First-principles data

compound; symmetry; system; method; remark; result
rutile TiO2; P42/mnm; defect pair of an O vacancy defect and substitutional Mg on the Ti site; DFT-HSE06; "sensitive to the host's soft mode; the host may rearrange around Mg_Ti–v_O(+2)"; "ε(+2/0) − Ev 0.57 eV; Ec − ε(+2/0) 2.81 eV"
wurtzite ZnO; P63mc; defect pair of a Zn vacancy defect and a Zn vacancy defect; DFT-HSE06; v_Zn–v_Zn(-4) may not be converged; "ε(-3/-4) − Ev 2.46 eV; Ec − ε(-3/-4) 0.07 eV"